DFT results

W5Si3N (P63/mcm), (0001) surface by r²SCAN => specific surface energy 1.75 J/m^2
Ba2Tl3Sn (Cm) by r²SCAN => G 13 GPa, Young's modulus E 34 GPa
Ag2CdSiS4 (Pmn21) by HSE06 with spin-orbit coupling where it matters, at 300 K => density of states effective mass for electrons m_de with the HSE06 hybrid functional 0.23 m_0
Y2Te2Se (Immm) by HSE06+D3 => calculated VBM–CBM gap 0.70 eV